Crystal, Case, Theory, Remark, "F-P ICOHP (avg.), added F attached to 1 P [eV]", "Mean BO(F–P) by ICOBI, added F bonded to 1 P"
"InP (110) surface, bare before adsorption, with 16.3 × 10¹⁴ F atoms/cm² adsorbed", 1.47 nm² cell, r2SCAN+rVV10, "a rebuilt layer, which a real surface needn't reach; from a provisional projection", -9.21, 0.72